Simulation summary

## tetragonal CuCoO4 in I41md, #109, at a pressure of 16 GPa
AM05 results
net magnetization: 0.27 μ_B/atom

## orthorhombic PbZnCu2S2Se2 in Fmm2, #42
PBEsol results
volume: 21.7 Å^3/atom